ordered Al0.5In0.5S (R-3m), using the ScInS2 cell parameters / r2SCAN / G_Hill 18.75 GPa / VRH-averaged elastic modulus E 48.61 GPa / single-crystal elastic constant C11 67.28 GPa / single-crystal elastic constant C12 30.36 GPa / single-crystal elastic constant C13 20.22 GPa / single-crystal elastic constant C33 81.25 GPa
CaAg4P2 (R-3m) / PET-MAD-S 1.6 (machine-learned potential) / G_Hill 24.17 GPa / VRH-averaged elastic modulus E 64.93 GPa / single-crystal elastic constant C11 129.5 GPa / single-crystal elastic constant C12 67.29 GPa / single-crystal elastic constant C13 36.27 GPa / single-crystal elastic constant C33 97.81 GPa
BiInF6 (P-3) / SevenNet-l3i5 (machine-learned potential) (remark: doubtful: it relaxed to a cell whose proportions differ from the given one's by over 8%) / G_Hill 14.28 GPa / VRH-averaged elastic modulus E 30.76 GPa / highest Gamma-point phonon wavenumber of the calculated cell 557.6 1/cm / relative energy E_rel (reference: R-3 ordering) 5.364 meV atom⁻¹ / νH 0.077 / polycrystalline longitudinal sound velocity 2.546 km s⁻¹
InTaP2O8 (C2/m) / SevenNet-0 (machine-learned potential) / G_Hill 17.99 GPa / VRH-averaged elastic modulus E 45.36 GPa / νH 0.261 / polycrystalline longitudinal sound velocity 3.697 km s⁻¹ / transverse sound velocity vt of the polycrystalline aggregate 2.103 km s⁻¹ / θD from the mean sound velocity 273.3 K
ordered Hg0.2Mg0.8S (I-4) / PET-OMat-S+D3(BJ) (machine-learned potential) / G_Hill 16.99 GPa / VRH-averaged elastic modulus E 46.49 GPa / single-crystal elastic constant C11 76.88 GPa / single-crystal elastic constant C12 46.82 GPa / single-crystal elastic constant C13 52.52 GPa / single-crystal elastic constant C33 71.09 GPa
KAlSe2 (I4/mcm) / PBEsol / G_Hill 17.11 GPa / VRH-averaged elastic modulus E 42.33 GPa / single-crystal elastic constant C11 44.85 GPa / single-crystal elastic constant C12 14.45 GPa / single-crystal elastic constant C13 10.12 GPa
Ta2Fe3Co (P63/mmc) / MACE-MPA-0 (machine-learned potential) / G_Hill 61.84 GPa / VRH-averaged elastic modulus E 167.1 GPa / single-crystal elastic constant C11 280.3 GPa / single-crystal elastic constant C12 141.9 GPa / single-crystal elastic constant C13 133.7 GPa / single-crystal elastic constant C33 305.8 GPa
ordered Zn0.4Hg0.6Te (I-4m2) / PBEsol / G_Hill 16.08 GPa / VRH-averaged elastic modulus E 43.09 GPa / single-crystal elastic constant C11 71.49 GPa / single-crystal elastic constant C12 25.34 GPa / single-crystal elastic constant C13 38.00 GPa / single-crystal elastic constant C33 58.01 GPa
Sc2SeTe2 (R-3m) / optB88-vdW / G_Hill 20.12 GPa / VRH-averaged elastic modulus E 49.98 GPa / single-crystal elastic constant C11 86.47 GPa / single-crystal elastic constant C12 21.27 GPa / single-crystal elastic constant C13 12.78 GPa
ZrTi2V6 (C2/m) / PET-OMat-S (machine-learned potential) / G_Hill 23.17 GPa / VRH-averaged elastic modulus E 65.42 GPa / νH 0.412 / polycrystalline longitudinal sound velocity 5.102 km s⁻¹ / transverse sound velocity vt of the polycrystalline aggregate 1.976 km s⁻¹ / θD from the mean sound velocity 268.6 K
Ta4Co7Ag (R-3m) / EAM (force field) / G_Hill 58.74 GPa / VRH-averaged elastic modulus E 159.2 GPa / single-crystal elastic constant C11 269.7 GPa / single-crystal elastic constant C12 149.8 GPa / single-crystal elastic constant C13 133.6 GPa / single-crystal elastic constant C33 274.3 GPa
Sc5As4Se (Immm) / SevenNet-l3i5 (machine-learned potential) / G_Hill 38.51 GPa / VRH-averaged elastic modulus E 99.65 GPa / νH 0.294 / polycrystalline longitudinal sound velocity 5.230 km s⁻¹ / transverse sound velocity vt of the polycrystalline aggregate 2.827 km s⁻¹ / θD from the mean sound velocity 341.6 K